Computed values

B2PN (space group P-4m2, #115), on the lattice of B2AsN | DFT-PBEsol | softest optical mode frequency at q = 0 (negative if unstable): 401.3 1/cm
HfSiO4 (space group P21/m) | DFT-PBE | softest optical mode frequency at q = 0 (negative if unstable): 68.33 1/cm | relative permittivity ε_r (electronic contribution, averaged over directions): 3.941 | long-wavelength index of refraction (isotropic average): 1.985; vs measured: HfSiO4 (phase not stated): electronic permittivity 3.8
Li2PbNSb (space group P4/mmm, #123) | RPBE | softest optical mode frequency at q = 0 (negative if unstable): 27.33 1/cm
ordered In0.5Ga0.5N (space group P-4m2, #115), +3.6% shear strain between [110] and [001] | GFN1-xTB (tight binding) | softest optical mode frequency at q = 0 (negative if unstable): 103.0 1/cm
alpha-Ta2C, -1% biaxial strain in the (0001) plane | DFT-PBEsol | softest optical mode frequency at q = 0 (negative if unstable): 130.7 1/cm
Nb2CN (space group R-3m, #166) | DFT-PBE | softest optical mode frequency at q = 0 (negative if unstable): 163.0 1/cm
4H-SiC | PET-MAD-S 1.6 (machine-learned potential) | softest optical mode frequency at q = 0 (negative if unstable): 191.0 1/cm
Mo12Pt2AgAl (space group P2/m, #10) | EAM (force field) | softest optical mode frequency at q = 0 (negative if unstable): 87.18 1/cm
ZrTiTe4, sheet, +1.2% biaxial strain in its plane | PET-OMat-S (machine-learned potential) | softest optical mode frequency at q = 0 (negative if unstable): 56.88 1/cm
InGaSeTe (space group P-6m2), at 4 GPa | PBE+D3(BJ) | softest optical mode frequency at q = 0 (negative if unstable): 27.23 1/cm
NbW (space group Cmmm, #65) | CHGNet 0.3.0 (machine-learned potential) | softest optical mode frequency at q = 0 (negative if unstable): 68.28 1/cm
MnI2 (space group P-3m1, #164), at 4 GPa | rev-vdW-DF2 (remark: not the ground state) | softest optical mode frequency at q = 0 (negative if unstable): 78.19 1/cm
Ta2O5 (space group Cmmm, #65), +1.5% biaxial strain in the (001) plane | revPBE | softest optical mode frequency at q = 0 (negative if unstable): -75.56 1/cm | relative permittivity ε_r (electronic contribution, averaged over directions): 5.370 | long-wavelength index of refraction (isotropic average): 2.317; vs measured: unstrained Ta2O5 (phase not stated): electronic permittivity 4.84 (refractive index squared), refractive index 2.27 (at 488 nm)
alpha-GeTe (space group R3m, #160), +3% biaxial strain in the (0001) plane, other dimensions held | WC | softest optical mode frequency at q = 0 (negative if unstable): 37.18 1/cm
ordered InP0.8As0.2 (space group I-4, #82) | PET-OMat-S+D3(BJ) (machine-learned potential) | softest optical mode frequency at q = 0 (negative if unstable): 66.65 1/cm
ordered Ga0.875Al0.125Bi (space group P-4m2, #115) | DFT-PBEsol | softest optical mode frequency at q = 0 (negative if unstable): 22.57 1/cm
Li3Mn3SbO8 (space group C2/m, #12) | MACE-MPA-0 (machine-learned potential) | softest optical mode frequency at q = 0 (negative if unstable): -50.65 1/cm
ordered AlAs0.5Sb0.5 (space group P3m1, #156), on the lattice of Ga2AsSb | MACE-MPA-0 (machine-learned potential) | softest optical mode frequency at q = 0 (negative if unstable): 63.13 1/cm
paraelectric LiTaO3 | DFT-PBE | softest optical mode frequency at q = 0 (negative if unstable): -159.4 1/cm | relative permittivity ε_r (electronic contribution, averaged over directions): 5.417; vs measured: LiTaO3 (R3c): electronic permittivity 4.75 (single crystal, at 500 nm, along c, square of index near 500 nm, not long-wavelength limit)
AuCuSn2 (space group Imm2, #44) | PET-OMat-S (machine-learned potential) | softest optical mode frequency at q = 0 (negative if unstable): 39.67 1/cm
InGa2AlO6 (space group R3, #146) | DFT-PBEsol | softest optical mode frequency at q = 0 (negative if unstable): 148.5 1/cm
GaP (space group R-3m, #166) | DFT-PBE | softest optical mode frequency at q = 0 (negative if unstable): 69.60 1/cm
WMoS2Se2 (space group P3m1, #156) | PET-OMat-S+D3(BJ) (machine-learned potential) | softest optical mode frequency at q = 0 (negative if unstable): 15.70 1/cm
LiCaHfNbO6 (space group F-43m, #216) | MACE-MPA-0 (machine-learned potential) | softest optical mode frequency at q = 0 (negative if unstable): -244.6 1/cm
HfSiC2 (space group P63mc, #186) | DFT-PBEsol | softest optical mode frequency at q = 0 (negative if unstable): 45.50 1/cm
rock-salt InN (space group Fm-3m, #225), +0.75% uniaxial strain along [001] | DFT (r2SCAN) | softest optical mode frequency at q = 0 (negative if unstable): 254.9 1/cm
cassiterite (SnO2), +1.5% biaxial strain in the (001) plane | DFT-PBE | softest optical mode frequency at q = 0 (negative if unstable): 120.9 1/cm
ordered Sn0.5Si0.5O2 (space group Cmmm, #65), +1.6% biaxial strain in the (001) plane | DFT (LDA) | softest optical mode frequency at q = 0 (negative if unstable): 109.3 1/cm
CaTiO3 (space group P4mm, #99), on the lattice of PbTiO3 | DFT-PBE | softest optical mode frequency at q = 0 (negative if unstable): 105.1 1/cm | relative permittivity ε_r (electronic contribution, averaged over directions): 4.459 | long-wavelength index of refraction (isotropic average): 2.112 | birefringence (n_e − n_o): -0.168; vs measured: unstrained CaTiO3 (Pnma): electronic permittivity 6 (from n squared); unstrained CaTiO3 (perovskite, optically isometric): refractive index 2.38 (at 589 nm, stabilised by a few per cent calcium aluminate in solid solution); unstrained CaTiO3 (perovskite, orthorhombic, Pnma): size of the birefringence 0.002 (single crystal, at 589 nm)
orthorhombic KNbO3 | DFT-PBEsol | softest optical mode frequency at q = 0 (negative if unstable): -51.77 1/cm | relative permittivity ε_r (electronic contribution, averaged over directions): 5.584 | long-wavelength index of refraction (isotropic average): 2.363; vs measured: electronic permittivity 4.5 (single crystal, at 1060 nm, square of refractive index at 1.06 um), refractive index 2.33 (at 633 nm)
hcp Ag (space group P63/mmc, #194), -3% biaxial strain in the (0001) plane | EAM (force field) | softest optical mode frequency at q = 0 (negative if unstable): 66.47 1/cm
Pt3Hg (space group Pm-3m, #221) | DFT (LDA) | softest optical mode frequency at q = 0 (negative if unstable): 106.7 1/cm